First-principles data

r2SCAN meta-GGA predicts that matlockite-type samarium oxychloride (remark: 4f moments left out) has a magnetization M of 0.00 Bohr magnetons per atom.
r2SCAN meta-GGA predicts that Ga$_5$NiLu in P4/mmm, #123 has a magnetization M of 0.00 Bohr magnetons per atom.
r2SCAN+rVV10 gives MgNa$_3$SbTe in P4/nmm, #129 a magnetization M of 0.00 Bohr magnetons per atom.
r2SCAN meta-GGA gives magnesium dimolybdate (MgMo$_2$O$_7$) in P2$_1$, #4 a magnetization M of 0.00 Bohr magnetons per atom.
HSE06+D3 predicts that LiIn(IO3)4 in P-1 has a magnetization M of 0.00 Bohr magnetons per atom.
r2SCAN meta-GGA predicts that Ga$_3$Hf$_2$ in Fdd2, #43 has a magnetization M of 0.00 Bohr magnetons per atom.
r2SCAN meta-GGA predicts that NaEr(PO4)F in C2/m (remark: 4f moments left out) has a magnetization M of 0.00 Bohr magnetons per atom.
r2SCAN+D4 predicts that ZrNCl in R-3m has a magnetization M of 0.00 Bohr magnetons per atom.
r2SCAN meta-GGA gives Pt$_8$Y$_5$Sr$_3$ in Pm$\bar{3}$m, #221 a magnetization M of 0.00 Bohr magnetons per atom.
HSE06+D3 gives LaPb$_2$O$_3$I in P2$_1$/m, #11 a magnetization M of 0.00 Bohr magnetons per atom.
r2SCAN meta-GGA predicts that SrRb$_2$Cl$_4$ in I$\bar{4}$2d, #122 has a magnetization M of 0.00 Bohr magnetons per atom.
r2SCAN+U gives CuCr2O7 in Cmcm a magnetization M of 0.00 Bohr magnetons per atom.
r2SCAN meta-GGA gives cadmium orthotellurate (Cd$_3$TeO$_6$) in R$\bar{3}$, #148 a magnetization M of 0.00 Bohr magnetons per atom.
r2SCAN meta-GGA predicts that Pt₃TcB in No. 164 has a magnetization M of 0.00 Bohr magnetons per atom.
DFT (PBE) gives ZrLu$_3$ in I4/mmm, #139 a magnetization M of 0.00 Bohr magnetons per atom.
r2SCAN+rVV10 gives gallium antimonate (GaSbO$_4$) in P$\bar{4}$2$_1$m, #113 a magnetization M of 0.00 Bohr magnetons per atom.